First-principles data

Compound  Case  Functional  Remark  Result
wurtzite CoO(0001) with 5.7 bridging OH per nm² (a model of cobalt's native oxide), carrying the product of Ru(dmbd)(CO)3 → Ru(dmbd)(CO)2* + CO  reaction Ru(dmbd)(CO)2* + H2 → Ru(dmbd)(CO)2(H2) (which leaves the surface), A = 1.40 nm² per cell  HSE06-D3(BJ)//r2SCAN+rVV10  not checked against measurements  energy barrier with respect to the adsorbed state 1.20 eV; ETS relative to the separated reactants 1.07 eV
β-Si3N4(0001) with 6.0 Cl and 6.0 NH per nm²  reaction MoCl5 → MoCl4(Cl)* + Cl* (in which the surface's Si-Cl bond parts, with what it took from the surface in brackets), 1.50 nm² cell  r2SCAN+rVV10  this method missed its lab check on barriers  energy barrier with respect to the adsorbed state 1.83 eV; ETS relative to the separated reactants 1.44 eV
F/TiN(111) (1 ML, adsorbed at the next-layer N sites)  reaction F* + Hf(NEtMe)4 → NEtMe* + HfF(NEtMe)3 (Hf(NEtMe)4 = tetrakis(ethylmethylamido)hafnium), A = 0.93 nm² per cell  rev-vdW-DF2//r2SCAN+rVV10  r2SCAN+rVV10 missed its lab check on barriers; a higher saddle may lie on the way; a structure isn't fully relaxed; crowded by its periodic images  energy barrier with respect to the adsorbed state 2.14 eV; ETS relative to the separated reactants 1.31 eV
amorphous Al₂O₃ with 7.2×10¹⁴ OH/cm²  reaction O-H* + MoO2(acac)2 → O-MoO2(acac)* + Hacac (MoO2(acac)2 = bis(acetylacetonato)dioxomolybdenum) at a full inhibitor layer of acetylacetone (enol) (bound by Hacac + OH* → C5H7O2* + H2O; 3.6 per nm²), A = 1.11 nm² per cell  optB88-vdW//r2SCAN+rVV10  not checked against measurements; crowded by its periodic images; one patch of a glass that a learned potential made; the slab has a lower form  energy barrier with respect to the adsorbed state 2.37 eV
pristine Mo(110)  reaction C5H14NSi* → CH2* + C4H12NSi* at a full inhibitor layer of (dimethylamino)trimethylsilane (bound by SiMe3(NMe2) → SiC5H14N* + ½ H2; 2.0 per nm²), A = 1.54 nm² per cell  RPBE//r2SCAN+rVV10  r2SCAN+rVV10 missed its lab check on layers' densities and losses  activation energy (E_act) 0.44 eV
methylated amorphous SiO2 (a model of SiOCH), with 2.8 Si-CH3 and 1.4 OH per nm², carrying the product of O-H* + Mo(cht)(CO)3 → O-Mo(CO)3(cht·H)*  reaction Mo(CO)3(cht·H)* + H2 → MoH(CO)3* + cht·H2, 1.45 nm² cell  HSE06-D3(BJ)//r2SCAN+rVV10  not checked against measurements; a higher saddle may lie on the way; one patch of a glass that a learned potential made; the precursor's own reaction is doubtful; the slab may have a lower form  energy barrier with respect to the adsorbed state 0.99 eV; ETS relative to the separated reactants 0.89 eV
c(2×2)-Cl phase on Cu(100), half a monolayer in the fourfold hollow sites  reaction RuO4 → RuO3* + O*, A = 1.01 nm² per cell  rev-vdW-DF2//r2SCAN+rVV10  r2SCAN+rVV10 missed its lab check on barriers; a higher saddle may lie on the way; other bonds change too; the saddle may be that of another motion  energy barrier with respect to the adsorbed state 0.84 eV; ETS relative to the separated reactants 0.58 eV
θ-TaN(0001) with a complete NH layer occupying the sites of the next N layer  reaction Mo(CO)6 → Mo(CO)5* + CO, A = 0.89 nm² per cell  RPBE//r2SCAN+rVV10  r2SCAN+rVV10 missed its lab check on barriers; a structure isn't fully relaxed; its electronic state is in doubt  energy barrier with respect to the adsorbed state 1.52 eV; ETS relative to the separated reactants 1.79 eV
Si(100)-(2×1) with one Si–NH₂ and one Si–H per dimer and all Si–NH₂ sites along the same edge of the row  reaction Si-H* + RuO4 → Si-(RuO4·H)*, A = 1.18 nm² per cell  r2SCAN+rVV10  this method missed its lab check on barriers; a lower path may exist; a lower, reacted state exists; an electron probably moves on adsorption  energy barrier with respect to the adsorbed state 0.13 eV
amorphous HfO₂ at an OH density of 6.7 per nm² with adsorbed Ru(chd)(CO)₂*, formed by loss of CO from Ru(chd)(CO)₃  reaction Ru(chd)(CO)2* + H2 → Ru(chd)(CO)2(H2) (which leaves the surface), A = 1.19 nm² per cell  rev-vdW-DF2//r2SCAN+rVV10  not checked against measurements; one patch of a glass that a learned potential made  energy barrier with respect to the adsorbed state 0.51 eV; ETS relative to the separated reactants 0.42 eV; reaction energy with the products still adsorbed, referenced to the separated reactants -0.02 eV; ΔE, separated reactants → separated products 0.71 eV; desorption energy E_des of the gas-phase product 0.73 eV
Si₀.₅Ge₀.₅(100)-(2×1):H (1 H per dimer atom)  reaction Si-H* + PH2(tBu) → Si-PH(tBu)* + H2 (PH2(tBu) = (tert-butyl)phosphine), A = 1.22 nm² per cell  r2SCAN+rVV10  this method missed its lab check on barriers; one random arrangement of the alloy  energy barrier with respect to the adsorbed state 1.81 eV; ETS relative to the separated reactants 1.46 eV
bare W(110)  reaction [C6H6N]* + HfCp2Me2 → Me* + [C6H6N]Hf(C5H5)2Me* (HfCp2Me2 = bis(cyclopentadienyl)dimethylhafnium) at a full inhibitor layer of aniline (bound by aniline → C6H6N* + ½ H2; 2.7 per nm²), 1.48 nm² cell  rev-vdW-DF2//r2SCAN+rVV10  not checked against measurements; from a constrained structure, not a true saddle; its electronic state is in doubt  energy barrier with respect to the adsorbed state 0.20 eV